First-principles data

Compound  Case  Theory  Remark  IAO-derived net atomic charge q(C) in the ground state [e]
SiO2 on the polar faces of 4H-SiC  C atom (bonded to 1 P at 1.82 Å and 3 Si at 1.89 to 1.98 Å; bonded to the added P; 1.3 Å into the 4H-SiC from the interface at the Si face (0001) of 4H-SiC) at a Si dangling bond (backed by three C) with P in place of the Si (charge +1; spin moment 1 μB; 0.9 Å into the 4H-SiC from the interface at the Si face (0001) of 4H-SiC) in a stack  HSE06  one small model of the interface  -0.96